First-principles data

- Ca3AsP [Pnma]: diffusion Monte Carlo on cohesion (with LDA's fixed nodes) DMC cohesive energy 3.59 eV per atom
- Sc5C2 [P2_1/m]: r2SCAN (remark: the magnetic order is undecided) net magnetization 0.00 μB/atom
- Cu3MoO3 [Amm2]: r2SCAN mass density 6.09 g/cm3, energy relative to competing phases 54 meV per atom, cohesive energy of the solid 4.83 eV per atom, total density of states (TDOS) at EF 0.21 per eV per atom
- Li(CF4)3(PF6) [P-1]: r²SCAN+rVV10 B0 12 GPa
- ZrNO4 [P2_1]: r²SCAN+rVV10 mass density 3.85 g/cm3, energy relative to competing phases 63 meV per atom, cohesive energy of the solid 5.65 eV per atom
- Al2WO6 [Pbcn]: r2SCAN mass density 6.49 g/cm3, energy relative to competing phases 22 meV per atom, cohesive energy of the solid 6.42 eV per atom
- Be2B6O11 [P-1], compare: mixture: PBEsol against the same mixture relaxed again PBEsol energy relative to the mixture of competing phases 19 meV per atom
- LaAu2O [P4/nmm]: r2SCAN cell volume per atom 20.5 A^3/atom
- Li6Al3TaF20 [Cmm2]: r2SCAN ΔEf -3.49 eV per atom
- MnFe3N4 [I-42m], (102) surface: r2SCAN surface energy γ 1.61 J/m^2
- NbO(PO4) [Cc]: HSE06 theoretical band gap 4.82 eV
- Pa3C4 [I-43d], (100) surface: r2SCAN E_vac − EF 2.51 eV
- BaV3Rh5 [P-1]: r2SCAN maximum local magnetic moment 1.18 Bohr magnetons, saturation magnetization 0.01 T, magnitude of the spin polarisation P at the Fermi energy 4 %
- GeReSi17N30H11 [P1]: r2SCAN cell volume per atom 10.3 A^3/atom
- ZnSn2Sb2 [P6_3/mmc]: r²SCAN+rVV10 cell volume per atom 29.2 A^3/atom
- orthorhombic Bi2Se3 [Pnma]: r²SCAN+D4 theoretical band gap 1.24 eV; vs observed: Bi2Se3 (phase not stated): band gap = 0.3 eV (approximate value)